compound	space group	case	functional	remark	result
single Ir adatom at a triangular-microfacet step edge (B step) on the (111) face of Rh	-	-	transition-state theory on RPBE with PBEsol's prefactor	the same calculation in r2SCAN+rVV10 missed its lab check on barriers; the adatom is metastable, as it's lower once it enters or rearranges the surface; the prefactor is assumed, and may be tenfold off; only a scale, as the barrier is under 3 kT	Γex per path for step descent at 250 °C 2e+11 s⁻¹; Γex per path for step descent at 400 °C 3.3e+11 s⁻¹
bare Ru(0001)	-	reaction Hf(OtBu)4 → Hf(OtBu)3* + OtBu* (Hf(OtBu)4 = tetrakis(tert-butoxo)hafnium) at a full inhibitor layer of acetic acid (bound by AcOH → C2H3O2* + ½ H2; 7.6 per nm²), less one molecule per cell,, 1.57 nm² cell, gas at 10 Pa	transition-state theory on r2SCAN+rVV10	not checked against measurements; from a constrained structure, not a true saddle; with estimated vibrations	log10(A / s⁻¹) for the reaction from the adsorbed state at 250 °C 11.8; log10(k/s⁻¹) from the adsorbed state at 250 °C -19.4
SiCl overlayer on Mo(110)	-	1.12 nm² surface supercell	optB88-vdW//rev-vdW-DF2	at best metastable in rev-vdW-DF2	mean energy of formation per adspecies at a surface density of 0.9 nm⁻², relative to SiH4(g), HCl(g) and H2(g) -2.38 eV; mean energy of formation per adspecies at a surface density of 12.5 nm⁻², relative to SiH4(g), HCl(g) and H2(g) -1.40 eV
amorphous In-Zn oxide (In:Zn = 5:1)	-	In atom (neighbours O at 2.07, 2.10, 2.20, 2.22 and 2.23 Å; H at 2.11 Å; nearest metal Zn at 2.96 Å; 2.07 Å from the defect) at an O vacancy holding two H (charge +1; as two H on metals; the missing O was bonded to 3 In; nearest metals In at 2.1 Å, In at 2.1 Å, In at 2.2 Å, Zn at 3.3 Å and Zn at 3.4 Å)	HSE06 on r2SCAN geometries	a learned potential made the glass; the structure isn't a minimum in HSE06; this form is never the stable one in HSE06	s contribution to the local spin moment in the PAW sphere -0.002 electrons; p contribution to the atom's net spin in its projector augmented-wave (PAW) sphere -0.002 electrons; d component of the site-projected spin magnetisation (PAW sphere) 0.001 electrons
perovskite-phase CdZrO3	-	SG R3c, σij = 0	r2SCAN+rVV10	not checked against measurements	mean bond distance around Cd 2.306 Å; shortest Cd bond length 2.220 Å; effective coordination number (ECN) of cadmium 5.2; maximum displacement of cadmium atoms from their ideal sites 0.53 Å; mean bond distance around Zr 2.101 Å; shortest Zr bond length 2.056 Å
amorphous Si3N4 with 4.3 NH2 and 4.3 NH per nm²	-	reaction N-H* + MoCp2H2 → N-MoH(C5H5)2* + H2 (MoCp2H2 = bis(cyclopentadienyl)dihydridomolybdenum) at a full inhibitor layer of acetylacetone (enol) (bound by Hacac + NH2* → C5H7O2* + NH3; 3.4 per nm²), less one molecule per cell,, 1.16 nm² cell, gas at 10 Pa	transition-state theory on optB88-vdW//r2SCAN+rVV10	not checked against measurements; a spectator ligand has slipped on or left its metal; an unconfirmed saddle; its edge-sharing tetrahedra may be unusually reactive; one patch of a glass that a learned potential made; the separated products may be too high; the slab has a lower form; with estimated vibrations	log10 of the net rate per site in s⁻¹ at 150 °C, for this reaction in the absence of competing ones -28.0; log10 of the net rate per site in s⁻¹ at 250 °C, for this reaction in the absence of competing ones -22.9; log10 of the net rate per site in s⁻¹ at 350 °C, for this reaction in the absence of competing ones -19.5
HfO2	Pca21	interstitial Ru	DD-RSH-CAM	a lower state may be missing; the carriers may be the host's own; a charge may not be stable; a further charge may be stable; this method missed its lab check	max. stable charge state q 5 e
reaction NbOCl2(g) + e⁻ → NbOCl⁺(g) + Cl(g) + 2e⁻	-	-	B2GP-PLYP-D3(BJ)//ωB97X-D3(BJ)	not checked against measurements	reaction threshold energy from thermochemistry at 0 K 12.69 eV